MgGa₅ in C2/m, monoclinic, (010) surface plane, 8.0 Å slab; r²SCAN (remark: doubtful: it includes the strain energy of another functional's geometry); specific surface energy: 0.7 J/m²
CuNi₃Sn₂Sb in Cm, monoclinic, (010) surface plane, 8.0 Å slab; BEEF-vdW (remark: doubtful: it includes the strain energy of another functional's geometry); specific surface energy: 1.1 J/m²
Sr₂SnO₂S₂ in C2/m, monoclinic, (010) surface plane, 7.6 Å slab; HSE06; specific surface energy: 0.7 J/m²
In₅Al in Cmmm, orthorhombic, (010) surface plane, 13.2 Å slab; r²SCAN; specific surface energy: 0.4 J/m²
NdSBr in P2₁/c, monoclinic, (010) surface plane, 10.5 Å slab; PBEsol; specific surface energy: 0.8 J/m²
AuCu₂Zn in I-4m2, tetragonal, (100) surface plane, 3.8 Å slab; HSEsol (remark: doubtful: it includes the strain energy of another functional's geometry); specific surface energy: 1.5 J/m²
Sc₅Co₂In₄ in Pbam, orthorhombic, (100) surface plane, 7.5 Å slab; r2SCAN+rVV10; specific surface energy: 1.5 J/m²
Mo₄Cr₅ in I4/mmm, tetragonal, (110) surface plane, 6.3 Å slab; HSE06 (remark: doubtful: it includes the strain energy of another functional's geometry); specific surface energy: 3.3 J/m²
Sc₂Zr₃N₄ in P-3m1, trigonal, (10-10) surface plane, 11.1 Å slab; MACE-MPA-0 (machine-learned potential); specific surface energy: 2.2 J/m²
dichromium carbide in R-3m, rhombohedral, (11-20) surface plane, 5.5 Å slab; r²SCAN (remark: doubtful: it includes the strain energy of another functional's geometry); specific surface energy: 3.4 J/m²
WMo in Fd-3m, cubic, (111) surface plane, 14.5 Å slab; HSE06 (remark: doubtful: it includes the strain energy of another functional's geometry); specific surface energy: 3.9 J/m²
Ti₅CrRh₄ in P4/mmm, tetragonal, (110) surface plane, 4.2 Å slab; PBEsol; specific surface energy: 2.2 J/m²
Pb₄Cd₂Se₅Te in P-3m1, trigonal, (10-10) surface plane, 11.0 Å slab; LAK (remark: doubtful: it includes the strain energy of another functional's geometry); specific surface energy: 0.3 J/m²
CaRhSb₂ in P4/nmm, tetragonal, (100) surface plane, 6.5 Å slab; PET-OMAD-S (machine-learned potential); specific surface energy: 0.9 J/m²
AgCuAu₂Sn₂ in Cmme, orthorhombic, (110) surface plane, 8.0 Å slab; HISS (remark: doubtful: it includes the strain energy of another functional's geometry); specific surface energy: 0.6 J/m²
Co2NiCu in P3m1, (11-20) surface, 7.4 Å film; SevenNet-0 (machine-learned potential); specific surface energy: 2.0 J/m²
MoRu4Co in P-6m2, (11-20) surface, 4.0 Å film; HSE06 (remark: doubtful: it includes the strain energy of another functional's geometry); specific surface energy: 2.6 J/m²
RhPt in I4₁/amd, tetragonal, (110) surface plane, 5.4 Å slab; r²SCAN; specific surface energy: 2.4 J/m²
TiRuCoGe in F-43m, (110) surface, 4.2 Å film; r²SCAN (remark: doubtful: it includes the strain energy of another functional's geometry); specific surface energy: 2.0 J/m²
IrPt8 in I4/mmm, (100) surface, 8.3 Å film; PBEsol; specific surface energy: 2.3 J/m²
TiRuRhIn in F-43m, cubic, (110) surface plane, 8.8 Å slab; SevenNet-0 (machine-learned potential); specific surface energy: 1.3 J/m²
nickel molybdate in Cmcm, orthorhombic, (110) surface plane, 4.7 Å slab; optB88-vdW (remark: doubtful: it includes the strain energy of another functional's geometry); specific surface energy: 0.8 J/m²
Mg₂HfGa₅ in I4/mmm, tetragonal, (100) surface plane, 8.0 Å slab; r²SCAN; specific surface energy: 1.0 J/m²
InAlAsSb in P3m1, trigonal, (11-20) surface plane, 8.6 Å slab; WC (remark: doubtful: it includes the strain energy of another functional's geometry); specific surface energy: 0.5 J/m²
V4Cr5 in I4/mmm, (110) surface, 12.2 Å film; HISS (remark: doubtful: it includes the strain energy of another functional's geometry); specific surface energy: 3.3 J/m²
UIrSi3 in I4mm, (100) surface, 6.2 Å film; LDA; specific surface energy: 1.8 J/m²
NbMo6 in R-3m, (0001) surface, 12.7 Å film; SCAN+rVV10 (remark: doubtful: it includes the strain energy of another functional's geometry); specific surface energy: 3.7 J/m²
TiTa2Ge3Si3 in C2, (001) surface, 20.0 Å film; LDA (remark: doubtful: it includes the strain energy of another functional's geometry); specific surface energy: 2.5 J/m²
Ga₂BAs₂Sb in Imm2, orthorhombic, (100) surface plane, 7.8 Å slab; PET-MAD-S 1.6 (machine-learned potential); specific surface energy: 0.7 J/m²
vanadium(III) oxyfluoride in P4₁2₁2, tetragonal, (001) surface plane, 4.6 Å slab; WC (remark: doubtful: it includes the strain energy of another functional's geometry); specific surface energy: 1.5 J/m²
TiRu₅Si₄ in P4/mmm, tetragonal, (101) surface plane, 11.5 Å slab; PBEsol; specific surface energy: 2.9 J/m²
BiIn₃Se₆ in P2₁/m, monoclinic, (010) surface plane, 8.3 Å slab; r2SCAN+rVV10; specific surface energy: 0.4 J/m²